First-principles data

According to r2SCAN on HSE06 geometries, a F–Al defect pair (FO–AlZr) in ordered Hf₀.₅Zr₀.₅O₂ (Pc, monoclinic) (polar orthorhombic phase, Hf and Zr in alternate (001) planes, charge +1, spin 1/2, on the O site with 2 Hf and 1 Zr at a mean 2.11 Å, about C1 symmetry, nucleus: Hf with 7 O at 2.02 to 2.30 Å, 2.3 Å from the atom with the most spin) (remark: a lower, rearranged state exists) has an atomic spin population (Voronoi partitioning) of -0.007 electrons.
At the ωB97M-V//r2SCAN+rVV10 level, the ligand transfer F* + SiCl3(CH3) → Cl* + SiFCl2(CH3), which hands Cl to a top Al atom (originally bonded to 4 F and 2 O) on amorphous AlOF (1.39 nm² cell) (remark: not checked against measurements; one site of one small amorphous model; the starting site has a lower form) shows a ΔE_ads before reaction (negative if bound) of -0.68 eV, an energy of reaction between the separated reactants and the separated products of -0.22 eV, an energy of reaction from the isolated reactants to the adsorbed products, without desorption of -1.06 eV and an energy of the desorbed gaseous product relative to its adsorbed state of 0.84 eV.